r2SCAN meta-GGA gives Mg₆CdO₇ [Immm, orthorhombic] a mean electron mass of 0.41 electron masses.
DFT (PBEsol) predicts that LuScGe₂O₇ [C2, monoclinic] (on the lattice of LaScGe2O7) (remark: without LO-TO splitting) has a top optical phonon of 850 cm⁻¹.
r2SCAN meta-GGA predicts that Sn₃Ge₂SiN₈ [R3m, rhombohedral] (at 1.5 GPa) (remark: without LO-TO splitting) has a top optical phonon of 812 cm⁻¹.
r2SCAN meta-GGA gives Sr₂PtAl [R3m, rhombohedral] (-1% uniaxial strain along [11-20]) (remark: without LO-TO splitting) a top optical phonon of 302 cm⁻¹.